Simulation summary

According to r²SCAN+D3(BJ), AsOF [Cc] (under 8 GPa) has an atomic volume of 13 Å³ per atom.

According to MACE-MPA-0 (machine-learned potential), HgMgGe₂As₄ [I-4] has a formation enthalpy of -0.1 eV/atom.

At the optB88-vdW level, Ni₂Co₃Rh [Amm2] (biaxially strained by +2.4% in the (001) plane) shows a calculated electronic band gap of 0.0 eV.

According to SCAN, HfZr₂SrBa₂O₉ [P-3m1] (remark: doubtful: it includes the strain energy of another functional's geometry) has a formation enthalpy of -3.7 eV/atom.